DFT results

According to r²SCAN, monoclinic samarium niobate has a Sm a-axis RMS displacement at 298 K of 0.068 Å, an rms vibrational amplitude of Sm in the b direction at 298 K of 0.065 Å, a u_rms of Sm along c at 298 K of 0.070 Å, a Nb a-axis RMS displacement at 298 K of 0.067 Å, an rms vibrational amplitude of Nb in the b direction at 298 K of 0.072 Å and a u_rms of Nb along c at 298 K of 0.061 Å. According to r2SCAN+rVV10, CuGa3As2Te2 (space group P-4m2, No. 115) has a u_rms of Te along c at 298 K of 0.093 Å and a Te RMS displacement ⊥ c at 298 K of 0.097 Å. At the r²SCAN level, EuZnAsF (space group P4/nmm, No. 129) shows a u_rms of Eu along c at 298 K of 0.108 Å, a Eu RMS displacement ⊥ c at 298 K of 0.092 Å, a u_rms of Zn along c at 298 K of 0.116 Å, a Zn RMS displacement ⊥ c at 298 K of 0.103 Å, a u_rms of As along c at 298 K of 0.096 Å and an As RMS displacement ⊥ c at 298 K of 0.093 Å. According to r²SCAN, BaSi2O5 (space group Pnma) has an O a-axis RMS displacement at 298 K of 0.102 Å, an rms vibrational amplitude of O in the b direction at 298 K of 0.104 Å and a u_rms of O along c at 298 K of 0.112 Å. According to r2SCAN+U, MgMn2O4 (space group Imma) has a Mg a-axis RMS displacement at 298 K of 0.071 Å, an rms vibrational amplitude of Mg in the b direction at 298 K of 0.069 Å, a u_rms of Mg along c at 298 K of 0.073 Å, a Mn a-axis RMS displacement at 298 K of 0.063 Å, an rms vibrational amplitude of Mn in the b direction at 298 K of 0.070 Å and a u_rms of Mn along c at 298 K of 0.064 Å. According to r2SCAN+U+rVV10, Cs3FeBr5 (space group I4/mcm, No. 140) has a u_rms of Cs along c at 298 K of 0.183 Å, a Cs RMS displacement ⊥ c at 298 K of 0.170 Å, a u_rms of Fe along c at 298 K of 0.137 Å, a Fe RMS displacement ⊥ c at 298 K of 0.173 Å, a u_rms of Br along c at 298 K of 0.185 Å and a Br RMS displacement ⊥ c at 298 K of 0.188 Å. At the r2SCAN+U level, CaNi2O4 (space group P2/c, No. 13) shows an O a-axis RMS displacement at 298 K of 0.078 Å, an rms vibrational amplitude of O in the b direction at 298 K of 0.074 Å and a u_rms of O along c at 298 K of 0.082 Å. According to r²SCAN, ZrGeO4 (zirconium germanate) (space group I41/a, No. 88) has a u_rms of Zr along c at 298 K of 0.053 Å, a Zr RMS displacement ⊥ c at 298 K of 0.055 Å, a u_rms of Ge along c at 298 K of 0.063 Å, a Ge RMS displacement ⊥ c at 298 K of 0.052 Å, a u_rms of O along c at 298 K of 0.070 Å and an O RMS displacement ⊥ c at 298 K of 0.070 Å. At the r²SCAN level, La3(BO3)S3 (space group P-1, No. 2) shows an O a-axis RMS displacement at 298 K of 0.097 Å, an rms vibrational amplitude of O in the b direction at 298 K of 0.108 Å, a u_rms of O along c at 298 K of 0.098 Å, a S a-axis RMS displacement at 298 K of 0.092 Å, an rms vibrational amplitude of S in the b direction at 298 K of 0.089 Å and a u_rms of S along c at 298 K of 0.088 Å. At the r2SCAN+U level, brownmillerite La2Co2O5 shows an O a-axis RMS displacement at 298 K of 0.119 Å, an rms vibrational amplitude of O in the b direction at 298 K of 0.101 Å and a u_rms of O along c at 298 K of 0.102 Å. According to r²SCAN, novgorodovaite (Ca2(C2O4)Cl2·2H2O) has a Cl a-axis RMS displacement at 298 K of 0.108 Å, an rms vibrational amplitude of Cl in the b direction at 298 K of 0.116 Å and a u_rms of Cl along c at 298 K of 0.121 Å. According to r²SCAN, MgGaAlO4 (space group P4122) has a u_rms of Mg along c at 298 K of 0.064 Å, a Mg RMS displacement ⊥ c at 298 K of 0.063 Å, a u_rms of Ga along c at 298 K of 0.056 Å, a Ga RMS displacement ⊥ c at 298 K of 0.055 Å, a u_rms of Al along c at 298 K of 0.056 Å and an Al RMS displacement ⊥ c at 298 K of 0.057 Å. At the r2SCAN+U level, V2(SO4)3 (vanadium(III) sulphate) (space group C2/c, No. 15) shows an O a-axis RMS displacement at 298 K of 0.109 Å, an rms vibrational amplitude of O in the b direction at 298 K of 0.113 Å and a u_rms of O along c at 298 K of 0.106 Å. At the r²SCAN level, K2IrF6 (potassium hexafluoroiridate(IV)) (space group P-3m1, No. 164) shows a u_rms of K along c at 298 K of 0.150 Å, a K RMS displacement ⊥ c at 298 K of 0.146 Å, a u_rms of Ir along c at 298 K of 0.116 Å, an Ir RMS displacement ⊥ c at 298 K of 0.109 Å, a u_rms of F along c at 298 K of 0.157 Å and a F RMS displacement ⊥ c at 298 K of 0.160 Å. According to r2SCAN+rVV10, Rb2Hg2PdBr8 (space group C2/m, No. 12) has a Rb a-axis RMS displacement at 298 K of 0.154 Å, an rms vibrational amplitude of Rb in the b direction at 298 K of 0.191 Å, a u_rms of Rb along c at 298 K of 0.173 Å, a Hg a-axis RMS displacement at 298 K of 0.143 Å, an rms vibrational amplitude of Hg in the b direction at 298 K of 0.254 Å and a u_rms of Hg along c at 298 K of 0.192 Å. According to r2SCAN+rVV10, Cr2SeS3 (space group P3m1) has a u_rms of Cr along c at 298 K of 0.096 Å, a Cr RMS displacement ⊥ c at 298 K of 0.073 Å, a u_rms of Se along c at 298 K of 0.097 Å, a Se RMS displacement ⊥ c at 298 K of 0.084 Å, a u_rms of S along c at 298 K of 0.096 Å and a S RMS displacement ⊥ c at 298 K of 0.084 Å. At the r2SCAN+U level, CaFe3O(PO4)3 (space group P21/m, No. 11) shows a Ca a-axis RMS displacement at 298 K of 0.095 Å, an rms vibrational amplitude of Ca in the b direction at 298 K of 0.087 Å, a u_rms of Ca along c at 298 K of 0.089 Å, a Fe a-axis RMS displacement at 298 K of 0.079 Å, an rms vibrational amplitude of Fe in the b direction at 298 K of 0.066 Å and a u_rms of Fe along c at 298 K of 0.076 Å. According to r2SCAN+U, Cs2LiMnO4 (space group Cmc21, No. 36) has a Mn a-axis RMS displacement at 298 K of 0.094 Å, an rms vibrational amplitude of Mn in the b direction at 298 K of 0.120 Å, a u_rms of Mn along c at 298 K of 0.106 Å, an O a-axis RMS displacement at 298 K of 0.129 Å, an rms vibrational amplitude of O in the b direction at 298 K of 0.156 Å and a u_rms of O along c at 298 K of 0.134 Å. At the r²SCAN level, Li2MgSiO4 (lithium magnesium orthosilicate) (space group P21/c, No. 14) shows a Si a-axis RMS displacement at 298 K of 0.066 Å, an rms vibrational amplitude of Si in the b direction at 298 K of 0.065 Å, a u_rms of Si along c at 298 K of 0.069 Å, an O a-axis RMS displacement at 298 K of 0.087 Å, an rms vibrational amplitude of O in the b direction at 298 K of 0.081 Å and a u_rms of O along c at 298 K of 0.086 Å. At the r²SCAN level, Ca2BN2F (space group Pnma) shows a Ca a-axis RMS displacement at 298 K of 0.086 Å, an rms vibrational amplitude of Ca in the b direction at 298 K of 0.085 Å, a u_rms of Ca along c at 298 K of 0.094 Å, a B a-axis RMS displacement at 298 K of 0.086 Å, an rms vibrational amplitude of B in the b direction at 298 K of 0.085 Å and a u_rms of B along c at 298 K of 0.084 Å. At the r2SCAN+U level, Mn2VO5 (space group C2/c) shows an O a-axis RMS displacement at 298 K of 0.091 Å, an rms vibrational amplitude of O in the b direction at 298 K of 0.095 Å and a u_rms of O along c at 298 K of 0.102 Å. At the r2SCAN+rVV10 level, Tl2SbF5 (space group Cmcm, No. 63) shows a F a-axis RMS displacement at 298 K of 0.173 Å, an rms vibrational amplitude of F in the b direction at 298 K of 0.197 Å and a u_rms of F along c at 298 K of 0.178 Å. According to r²SCAN, Ba4Nb2WO12 (space group R3m, No. 160) has a u_rms of Ba along c at 298 K of 0.086 Å, a Ba RMS displacement ⊥ c at 298 K of 0.083 Å, a u_rms of Nb along c at 298 K of 0.060 Å, a Nb RMS displacement ⊥ c at 298 K of 0.064 Å, a u_rms of W along c at 298 K of 0.058 Å and a W RMS displacement ⊥ c at 298 K of 0.068 Å. At the r²SCAN level, AgRhGeS4 (space group Imma, No. 74) shows an Ag a-axis RMS displacement at 298 K of 0.104 Å, an rms vibrational amplitude of Ag in the b direction at 298 K of 0.110 Å, a u_rms of Ag along c at 298 K of 0.108 Å, a Rh a-axis RMS displacement at 298 K of 0.066 Å, an rms vibrational amplitude of Rh in the b direction at 298 K of 0.065 Å and a u_rms of Rh along c at 298 K of 0.064 Å. According to r2SCAN+rVV10, K3P11 (space group Pbcn) has a K a-axis RMS displacement at 298 K of 0.176 Å, an rms vibrational amplitude of K in the b direction at 298 K of 0.185 Å, a u_rms of K along c at 298 K of 0.196 Å, a P a-axis RMS displacement at 298 K of 0.169 Å, an rms vibrational amplitude of P in the b direction at 298 K of 0.174 Å and a u_rms of P along c at 298 K of 0.161 Å. According to r²SCAN, BaSr4Au2O8 (space group I4/mmm, No. 139) has a u_rms of O along c at 298 K of 0.098 Å and an O RMS displacement ⊥ c at 298 K of 0.094 Å. According to r2SCAN+rVV10, Ge2SeS (space group P21/m, No. 11) has a S a-axis RMS displacement at 298 K of 0.125 Å, an rms vibrational amplitude of S in the b direction at 298 K of 0.103 Å and a u_rms of S along c at 298 K of 0.114 Å. According to r2SCAN+U, Sr4MnF10 (space group I4/m, No. 87) has a u_rms of Sr along c at 298 K of 0.087 Å, a Sr RMS displacement ⊥ c at 298 K of 0.085 Å, a u_rms of Mn along c at 298 K of 0.100 Å, a Mn RMS displacement ⊥ c at 298 K of 0.101 Å, a u_rms of F along c at 298 K of 0.120 Å and a F RMS displacement ⊥ c at 298 K of 0.117 Å. At the r²SCAN level, Li2PdH2 (space group I4/mmm, No. 139) shows a u_rms of Li along c at 298 K of 0.120 Å, a Li RMS displacement ⊥ c at 298 K of 0.128 Å, a u_rms of Pd along c at 298 K of 0.086 Å, a Pd RMS displacement ⊥ c at 298 K of 0.095 Å, a u_rms of H along c at 298 K of 0.125 Å and a H RMS displacement ⊥ c at 298 K of 0.196 Å. According to r²SCAN, CaZr2TeO8 (space group Cmmm, No. 65) has a Te a-axis RMS displacement at 298 K of 0.048 Å, an rms vibrational amplitude of Te in the b direction at 298 K of 0.055 Å, a u_rms of Te along c at 298 K of 0.049 Å, an O a-axis RMS displacement at 298 K of 0.093 Å, an rms vibrational amplitude of O in the b direction at 298 K of 0.085 Å and a u_rms of O along c at 298 K of 0.072 Å. According to r2SCAN+rVV10, Cs2LiVS4 (space group Fddd, No. 70) has a Cs a-axis RMS displacement at 298 K of 0.197 Å, an rms vibrational amplitude of Cs in the b direction at 298 K of 0.180 Å, a u_rms of Cs along c at 298 K of 0.158 Å, a Li a-axis RMS displacement at 298 K of 0.123 Å, an rms vibrational amplitude of Li in the b direction at 298 K of 0.175 Å and a u_rms of Li along c at 298 K of 0.208 Å. At the r2SCAN+U level, Mn2(PO4)F (space group C2/c) shows an O a-axis RMS displacement at 298 K of 0.102 Å, an rms vibrational amplitude of O in the b direction at 298 K of 0.096 Å, a u_rms of O along c at 298 K of 0.096 Å, a F a-axis RMS displacement at 298 K of 0.095 Å, an rms vibrational amplitude of F in the b direction at 298 K of 0.146 Å and a u_rms of F along c at 298 K of 0.132 Å.